Calculated properties

MgO in Fm-3m, Pt on Mg's site, in its lowest form at each charge; r2SCAN (remark: the supercell may bias an open shell's anisotropy; not checked against measurements); rate of change of formation energy with (001) in-plane biaxial tensile strain at charge 0 -112 meV/%; strain derivative of the defect formation energy under uniaxial tension along [110], charge state 0 -53 meV/%
ordered Hf<sub>0.5</sub>Zr<sub>0.5</sub>O<sub>2</sub> in Pc, no. 7, W-O pair (W<sub>Hf</sub>–O<sub>i</sub>), ordered alloy, ground-state structure in each charge state; DD-r2SCAN (remark: the supercell may bias an open shell's anisotropy; not checked against measurements); dE_f/dε_∥ ((001) biaxial strain, tension positive, charge state -1, E<sub>F</sub> = E<sub>VBM</sub>) -43 meV/%; first derivative of the defect formation energy with respect to tensile strain, [100] uniaxial stress, q = -1, Fermi level pinned at the top of the valence band -23 meV/%
α-quartz SiO<sub>2</sub> in P3<sub>2</sub>21, no. 154, interstitial F atom, ground-state configuration in each charge state; r2SCAN (remark: the supercell may bias an open shell's anisotropy; not checked against measurements); rate of change of formation energy with (001) in-plane biaxial tensile strain at charge 0 -106 meV/%; dE_f/dε for uniaxial stress ∥ [100] (ε > 0 in tension, q = 0, min. over orientations) -91 meV/%; maximum ∂E<sub>form</sub>/∂ε over orientations, uniaxial tension along [100] with lateral relaxation, charge state 0 -18 meV/%
InGaZnO4 in P2/m, Li on Zn's site next to W on In's site, with its cations ordered, in its lowest form at each charge; DD-r2SCAN (remark: the supercell may bias an open shell's anisotropy; not checked against measurements); rate of change of formation energy with (001) in-plane biaxial tensile strain at charge 0 39 meV/%; strain derivative of the defect formation energy under uniaxial tension along [100], charge state 0 -7 meV/%
monoclinic ZrO<sub>2</sub>, interstitial N atom, ground-state configuration in each charge state; DD-r2SCAN (remark: the supercell may bias an open shell's anisotropy; not checked against measurements); dE_f/dε_∥ ((001) biaxial strain, tension positive, charge state +2, E<sub>F</sub> = E<sub>VBM</sub>) -92 meV/%; first derivative of the defect formation energy with respect to tensile strain, [100] uniaxial stress, q = +2, Fermi level pinned at the top of the valence band 20 meV/%
polar orthorhombic HfO<sub>2</sub> in Pca2<sub>1</sub>, no. 29, Al-N pair (Al<sub>Hf</sub>–N<sub>O</sub>), ground-state configuration in each charge state; HSE06 (remark: the supercell may bias an open shell's anisotropy; not checked against measurements); dE_f/dε_∥ ((001) biaxial strain, tension positive, charge state +3, E<sub>F</sub> = E<sub>VBM</sub>) -78 meV/%; first derivative of the defect formation energy with respect to tensile strain, [100] uniaxial stress, q = +3, Fermi level pinned at the top of the valence band -61 meV/%
hexagonal La<sub>2</sub>O<sub>3</sub> in P-3m1, no. 164, F-vacancy pair (F<sub>O</sub>–V<sub>La</sub>), ground-state configuration in each charge state; HSE06 (remark: the supercell may bias an open shell's anisotropy; not checked against measurements); dE_f/dε_∥ ((001) biaxial strain, tension positive, charge state -3, E<sub>F</sub> = E<sub>VBM</sub>) -156 meV/%; dE_f/dε for uniaxial stress ∥ [100] (ε > 0 in tension, q = -3, E<sub>F</sub> = E<sub>VBM</sub>, min. over orientations) -28 meV/%; maximum strain derivative of the defect formation energy over orientations, uniaxial tension along [100], charge state -3, Fermi level at the VBM -23 meV/%
β-Si<sub>3</sub>N<sub>4</sub>, substitutional Tc impurity at the Si site, ground-state configuration in each charge state; r2SCAN (remark: the supercell may bias an open shell's anisotropy; not checked against measurements); dE_f/dε_∥ ((001) biaxial strain, tension positive, charge state +1, E<sub>F</sub> = E<sub>VBM</sub>) -137 meV/%; dE_f/dε for uniaxial stress ∥ [100] (ε > 0 in tension, q = +1, E<sub>F</sub> = E<sub>VBM</sub>, min. over orientations) -91 meV/%; maximum strain derivative of the defect formation energy over orientations, uniaxial tension along [100], charge state +1, Fermi level at the VBM 3 meV/%
α-Al<sub>2</sub>O<sub>3</sub> in R-3c, no. 167, O-site vacancy, ground-state configuration in each charge state; HSE06 (remark: the supercell may bias an open shell's anisotropy; not checked against measurements); dE_f/dε_∥ ((001) biaxial strain, tension positive, charge state +1, E<sub>F</sub> = E<sub>VBM</sub>) 60 meV/%; dE_f/dε for uniaxial stress ∥ [100] (ε > 0 in tension, q = +1, E<sub>F</sub> = E<sub>VBM</sub>, min. over orientations) 9 meV/%; maximum strain derivative of the defect formation energy over orientations, uniaxial tension along [100], charge state +1, Fermi level at the VBM 27 meV/%
rutile GeO2 in P42/mnm, Mn on Ge's site, in its lowest form at each charge; DD-r2SCAN (remark: the supercell may bias an open shell's anisotropy; not checked against measurements); dE_f/dε_∥ ((001) biaxial strain, tension positive, charge state -1, E<sub>F</sub> = E<sub>VBM</sub>) -165 meV/%; first derivative of the defect formation energy with respect to tensile strain, [100] uniaxial stress, q = -1, Fermi level pinned at the top of the valence band -43 meV/%
zircon-type HfSiO<sub>4</sub>, substitutional Ti impurity at the Hf site, ground-state configuration in each charge state; DD-r2SCAN (remark: the supercell may bias an open shell's anisotropy; not checked against measurements); dE_f/dε_∥ ((001) biaxial strain, tension positive, charge state -1, E<sub>F</sub> = E<sub>VBM</sub>) 17 meV/%; first derivative of the defect formation energy with respect to tensile strain, [100] uniaxial stress, q = -1, Fermi level pinned at the top of the valence band 8 meV/%
beta-Ga2O3 in C2/m, Rh on Ga's site, in its lowest form at each charge; r2SCAN (remark: the supercell may bias an open shell's anisotropy; not checked against measurements); dE_f/dε_∥ ((001) biaxial strain, tension positive, charge state +2, E<sub>F</sub> = E<sub>VBM</sub>) -24 meV/%; first derivative of the defect formation energy with respect to tensile strain, [100] uniaxial stress, q = +2, Fermi level pinned at the top of the valence band 18 meV/%
bixbyite In2O3 in Ia-3, F on O's site next to interstitial F, in its lowest form at each charge; DD-r2SCAN (remark: the supercell may bias an open shell's anisotropy; not checked against measurements); (dE_f/dε_∥)_min over orientations, (001) biaxial strain, tension positive, q = +1, E<sub>F</sub> = E<sub>VBM</sub> -126 meV/%; upper bound over defect orientations of the formation energy change per unit tensile biaxial strain in the (001) plane, charge +1, Fermi level at VBM -82 meV/%; dE_f/dε for uniaxial stress ∥ [110] (ε > 0 in tension, q = +1, E<sub>F</sub> = E<sub>VBM</sub>, min. over orientations) -86 meV/%; maximum strain derivative of the defect formation energy over orientations, uniaxial tension along [110], charge state +1, Fermi level at the VBM -1 meV/%
ZrSiO4 in I41/amd, vacancy of Zr, in its lowest form at each charge; HSE06 (remark: a doubtful state; not checked against measurements); dE_f/dε_∥ ((001) biaxial strain, tension positive, charge state -4, E<sub>F</sub> = E<sub>VBM</sub>) -188 meV/%; first derivative of the defect formation energy with respect to tensile strain, [100] uniaxial stress, q = -4, Fermi level pinned at the top of the valence band -90 meV/%
sinoite (Si<sub>2</sub>N<sub>2</sub>O), O-vacancy pair (O<sub>N</sub>–V<sub>N</sub>), ground-state configuration in each charge state; r2SCAN (remark: the supercell may bias an open shell's anisotropy; not checked against measurements); dE_f/dε_∥ ((001) biaxial strain, tension positive, charge state -1, E<sub>F</sub> = E<sub>VBM</sub>) -143 meV/%; first derivative of the defect formation energy with respect to tensile strain, [100] uniaxial stress, q = -1, Fermi level pinned at the top of the valence band 7 meV/%
C-type Y<sub>2</sub>O<sub>3</sub>, Si-vacancy pair (Si<sub>Y</sub>–V<sub>O</sub>), ground-state configuration in each charge state; HSE06 (remark: not checked against measurements); (dE_f/dε_∥)_min over orientations, (001) biaxial strain, tension positive, q = +3, E<sub>F</sub> = E<sub>VBM</sub> 66 meV/%; upper bound over defect orientations of the formation energy change per unit tensile biaxial strain in the (001) plane, charge +3, Fermi level at VBM 94 meV/%; dE_f/dε for uniaxial stress ∥ [110] (ε > 0 in tension, q = +3, E<sub>F</sub> = E<sub>VBM</sub>, min. over orientations) -25 meV/%; maximum strain derivative of the defect formation energy over orientations, uniaxial tension along [110], charge state +3, Fermi level at the VBM 100 meV/%
wurtzite ZnO, substitutional P impurity at the Zn site, ground-state configuration in each charge state; HSE06 (remark: not checked against measurements); dE_f/dε_∥ ((001) biaxial strain, tension positive, charge state +3, E<sub>F</sub> = E<sub>VBM</sub>) -153 meV/%; first derivative of the defect formation energy with respect to tensile strain, [100] uniaxial stress, q = +3, Fermi level pinned at the top of the valence band -43 meV/%